Simulation summary

formula & space group & system & experiment & functional & remark & result \\
\hline
CuPt-ordered In0.5Ga0.5Sb & R3m, #160 & - & - & r2SCAN+rVV10 & - & V/N 32 Å³/atom \\
Ca3O4Y (0001) surface & R-3m, #166 & - & - & r2SCAN meta-GGA & - & surface energy 0.9 J/m² \\
BiSb7Zn4 (031) surface & P2_1, #4 & - & - & r2SCAN+rVV10 & may be polar & surface energy 0.6 J/m² \\
Bi3Te6Y & R-3m, #166 & - & - & r2SCAN+rVV10 & - & bulk modulus B 28 GPa \\
Cu3Lu4Sn4Zn & P6_3/mmc, #194 & - & - & r2SCAN meta-GGA & - & bulk modulus B 84 GPa \\
O2V & P4/nmm, #129 & - & O2V (monoclinic, P21/c): band gap = 0.7 eV (low-temperature semiconducting phase) & HSE06 hybrid DFT & - & calculated band gap 3.2 eV \\
hexagonal GeSb2Te4 & R-3m, #166 & - & - & r2SCAN meta-GGA & - & calculated band gap 0.5 eV \\
Dy2Ge6O2Se7 & P-3m1, #164 & - & - & Meep, on r2SCAN with the gap of HSE06 & - & extinction ratio of the wire grid at 365 nm 35.6 dB; transmission of the wire grid at 365 nm 67 % \\
Be4NiZn & F-43m, #216 & - & - & phonons alone in PBEsol, at 300 K & - & electronic mean free path ℓ at T = 300 K 17.9 nm \\
Al2B2Mn2Ni & P2/m, #10 & double counting: fixed, bands: r2scan, kelvin: 600 & - & r2SCAN+DMFT at 600 K with a fixed double counting & with mostly assumed scattering & paramagnetic DMFT electronic thermal conductivity at 600 K 7.9 W/m·K \\
Ba11AlAs9 & Iba2 & - & - & r2SCAN+rVV10 & - & mass per unit volume 5.25 g/cc; signed distance to the hull of all other phases (positive above) 11 meV per atom; crystal binding energy relative to isolated atoms 3.99 eV per atom \\
B3Be2LaO8 & P1, #1 & - & - & r2SCAN+rVV10 & - & magnetization M 0.0 μB per atom \\
FNTi & Pmmn, #59 & - & - & r2SCAN+rVV10 & - & V/N 11 Å³/atom \\
BeN2Si & P-4m2, #115 & temperature: 300, mass of: Si, mass: 72.6 & - & Boltzmann equation in r2SCAN, with Si's mass set to 72.6 & - & average lattice thermal conductivity at 300 K (BTE, r2SCAN) with the atomic mass of one element changed 186.46 W/m·K; maximum directional κL at 300 K from the r2SCAN phonon Boltzmann transport equation with one element's mass modified 228.14 W/m·K; lattice thermal conductivity along the least conductive direction at 300 K (BTE, r2SCAN, one element's atomic mass modified) 103.11 W/m·K; κL,max/κL,min at 300 K (r²SCAN, BTE, mass of one element modified) 2.21; mean phonon thermal conductivity of the isotopically pure crystal at 300 K from the Boltzmann transport equation in r2SCAN, with the mass of one element altered 222.15 W/m·K; average frequency-normalised phonon broadening at 300 K from Boltzmann transport in r2SCAN with a modified mass for one element 0.18 % \\
AsNaSnZn (110) surface & P2_12_12_1, #19 & - & - & r2SCAN meta-GGA & - & VBM depth below vacuum 3.6 eV \\
Sr6V5MoO18 & P-3m1 & wavelength: 633, thickness: 10 & - & r2SCAN meta-GGA & - & plasma energy (minimum over polarisation directions) 0.43 eV; second-highest principal plasma energy divided by the highest 0.72; width of the transparency window above the lowest plasmon 0.00 eV; spectral reflectance at 633 nm 11 %; Q_LSP (−ε′/ε″) at 633 nm 0.00; L* 33 \\